First-principles data

Task: estimate the r2SCAN+rVV10 result for trigonal Rb2(O2)Br2 (P-3m1).
Answer: hole effective density of states (Nv) at room temperature 1.9e+20 cm^-3, E(VB) − E(VB−1) in the spin channel of the valence-band maximum 0.01 eV and energy offset to the valence-band maximum of the other spin channel 0.01 eV

Task: estimate the DFT-r2SCAN result for orthorhombic La8MgNi2Al (Imm2).
Answer: average net Bader charge per La atom 0.63 e, average net Bader charge per Mg atom -0.03 e, average net Bader charge per Ni atom -1.64 e and average net Bader charge per Al atom -1.71 e

Task: estimate the DFT-r2SCAN result for tetragonal K2AsOF5 (I4mm).
Answer: in-plane (ab) electron effective mass 0.86 mₑ and electron effective mass along c 0.79 mₑ

Task: estimate the DFT-r2SCAN result for LaAg2BiO2Se2 (P4mm).
Answer: DOS effective mass m_d* of the conduction band 0.24 mₑ, conduction-band effective DOS at room temperature 2.9e+18 cm^-3, gap to the next-higher conduction band 2.00 eV, hole effective mass m_h* 0.92 mₑ, density of states effective mass of holes 3.8 mₑ and hole effective density of states (Nv) at room temperature 1.8e+20 cm^-3